Crystal	Space group	Method	Result
ordered La2BiSb0.5P0.5	P2/m	r2SCAN+rVV10	resistivity times mean free path along worst axis 203 ×10⁻¹⁶ Ω m²
Ni4Co3	I4/mmm	r²SCAN	resistivity times mean free path along worst axis 8.92 ×10⁻¹⁶ Ω m²; spin polarisation of current 49 %
Sc11Pd4Ga9	Cmmm	r²SCAN	resistivity times mean free path along worst axis 52.5 ×10⁻¹⁶ Ω m²; spin polarisation of current -3 %
Rh6HfGe3P	P-6m2	r²SCAN	resistivity times mean free path along worst axis 21.4 ×10⁻¹⁶ Ω m²
BiSnMg14	Amm2	r²SCAN	resistivity times mean free path along worst axis 16.9 ×10⁻¹⁶ Ω m²
TlBa7B6O18	R-3	r²SCAN	resistivity times mean free path along worst axis 290 ×10⁻¹⁶ Ω m²; spin polarisation of current -100 %
Nb2Te3Se	P-6m2	r2SCAN+rVV10	resistivity times mean free path along worst axis 182 ×10⁻¹⁶ Ω m²; spin polarisation of current 2 %
Sn4SbTe3	I4/mmm	r2SCAN+rVV10	resistivity times mean free path along worst axis 41.5 ×10⁻¹⁶ Ω m²
Cu4YP2	P42/mnm	r²SCAN	resistivity times mean free path along worst axis 20.8 ×10⁻¹⁶ Ω m²
Ta4SiSb2	I4/mcm	r²SCAN	resistivity times mean free path along worst axis 25.0 ×10⁻¹⁶ Ω m²
Rh5Ti4Sc	P4/mmm	r²SCAN	resistivity times mean free path along worst axis 12.6 ×10⁻¹⁶ Ω m²
Al11Zr4Ge	Pmmm	r²SCAN	resistivity times mean free path along worst axis 34.0 ×10⁻¹⁶ Ω m²
PdCd2Na3O6	C2/m	r²SCAN	resistivity times mean free path along worst axis 56.3 ×10⁻¹⁶ Ω m²; spin polarisation of current -100 %
Pd3Ru3Ta2	Pmmm	r²SCAN	resistivity times mean free path along worst axis 18.5 ×10⁻¹⁶ Ω m²
Sn5La8Te	I-4	r²SCAN	resistivity times mean free path along worst axis 56.4 ×10⁻¹⁶ Ω m²; spin polarisation of current 71 %
InPd2Ba	Pmmn	r²SCAN	resistivity times mean free path along worst axis 59.9 ×10⁻¹⁶ Ω m²
Ti6SnN	R-3m	r²SCAN	resistivity times mean free path along worst axis 33.9 ×10⁻¹⁶ Ω m²
Mg2Co2Sn	P4/mbm	r²SCAN	resistivity times mean free path along worst axis 54.6 ×10⁻¹⁶ Ω m²
Ga8Cu3Ca3	Immm	r²SCAN	resistivity times mean free path along worst axis 23.8 ×10⁻¹⁶ Ω m²
VRhPdAu	P4mm	r²SCAN	resistivity times mean free path along worst axis 25.8 ×10⁻¹⁶ Ω m²
Zn3AgBa	Fmm2	r²SCAN	resistivity times mean free path along worst axis 26.1 ×10⁻¹⁶ Ω m²
AgIrBa5	C2/c	r²SCAN	resistivity times mean free path along worst axis 68.4 ×10⁻¹⁶ Ω m²
IrNi3	Cmmm	r²SCAN	resistivity times mean free path along worst axis 7.29 ×10⁻¹⁶ Ω m²; spin polarisation of current 6 %
Zn3Ir	I4/mmm	r²SCAN	resistivity times mean free path along worst axis 12.6 ×10⁻¹⁶ Ω m²